Calculated properties

crystal & space group & theory & result \\
\hline
Ta3Te4S2 & C2/m & r2SCAN+rVV10 & elastic stiffness constant C$_{11}$ 36.2 GPa; elastic stiffness constant C$_{12}$ 19.7 GPa; elastic stiffness constant C$_{13}$ 19.0 GPa; elastic stiffness constant C$_{22}$ 102 GPa; elastic stiffness constant C$_{23}$ 22.0 GPa; elastic stiffness constant C$_{33}$ 117 GPa \\
germanium dioxide & I4/m & r²SCAN & m$_e$* in the ab plane 0.40 m₀; electron effective mass along c 0.28 m₀ \\
gadolinium dioxymonocyanamide & P6$_3$/mmc & r²SCAN & hull distance 0.0 meV/atom; E$_{coh}$ 6.73 eV per atom; mass density 6.31 g/cm3 \\
Sc$_6$Pt$_2$C & P2$_1$/c & r²SCAN & electron population outside the atomic regions per formula unit 0.61 \\
BaIn4Ga3 & P4/mmm & r²SCAN & lightness (L*) 84; colour parameter a* 0.00; b* -4; C* 4 \\
BaPdZn$_3$ & Cmcm & r²SCAN & average Bader charge of Ba 1.13 e; average Bader charge of Pd -0.71 e; average Bader charge of Zn -0.14 e \\
Sr$_4$Mn$_3$O$_{10}$ & Cmce & r2SCAN+U & K/μ 1.91; longitudinal acoustic velocity 6.14 km/s; transverse acoustic velocity 3.41 km/s; average speed of sound 3.80 km/s; characteristic Debye temperature Θ 486 K; lower limit of lattice thermal conductivity 1.3 W/(m·K) \\
Tl$_2$BaThS$_4$ & P2/m & r2SCAN+rVV10 & hull distance 70 meV/atom; E$_{coh}$ 4.80 eV per atom; mass density 6.26 g/cm3; E$_{form}$ (SOC) -1.565 eV per atom \\
ZnFeSiO$_4$·H$_2$O & Cc & r2SCAN+U & conduction-band effective mass 0.43 m₀ \\
Na2AgNbSe4 & I-42m & r²SCAN & d$_{NN}$(Nb–Se) 2.43 Å; d$_{NN}$(Ag–Se) 2.72 Å; d$_{NN}$(Na–Se) 3.16 Å \\
Rh4Ge3P & Pm & r²SCAN & elastic stiffness constant C$_{11}$ 348 GPa; elastic stiffness constant C$_{12}$ 119 GPa; elastic stiffness constant C$_{13}$ 123 GPa; elastic stiffness constant C$_{22}$ 226 GPa; elastic stiffness constant C$_{23}$ 150 GPa; elastic stiffness constant C$_{33}$ 281 GPa \\
Ba2AuZn4Ge3 & P-4m2 & r²SCAN & Ba 5d projected DOS at the Fermi level (states/eV per Ba atom) 0.51; Au 5d projected DOS at the Fermi level (states/eV per Au atom) 0.060; Zn 3d projected DOS at the Fermi level (states/eV per Zn atom) 0.010; Ge 4s projected DOS at the Fermi level (states/eV per Ge atom) 0.017; Ge 4p projected DOS at the Fermi level (states/eV per Ge atom) 0.38 \\